Formula, Symmetry, Functional, Density [g/cm³], Average nearest-neighbor distance [Å], Lattice parameter a [Å], Unit-cell edge length c [Å], Average nearest-neighbor distance at the 2-coordinate Te site [Å]
La1 O2 Te1 Ti1, #123, r2SCAN, 6.152, 2.380, 4.179, 5.353, 2.677